Simulation summary

| crystal | symmetry | functional | result |
|---|---|---|---|
| ordered Mg0.5Cd0.5O | Pna21 | DFT (r2SCAN) | magnetic moment 0.00 μB per atom |
| La3Ni2Ge2 (lanthanum nickel germanide) | Pbcm | DFT (PBEsol) | volume 21.1 Å³ per atom |